{"formula": "free-standing (110)-cut membrane of rutile-structured TiO₂ (P42/mnm) comprising 4 cationic layers", "case": "(2×1) cell, NH-for-O substitution at a coverage of 2 per 38 Å² on each side", "xc": "one-shot HSE06 on r2SCAN+rVV10 orbitals and geometries", "remark": "not checked against measurements; these methods wrongly put other TiO2 phases below rutile", "energy relative to the bulk rutile (P42/mnm) phase and free NH3 and H2O at 0 K [meV per cation]": 385.9}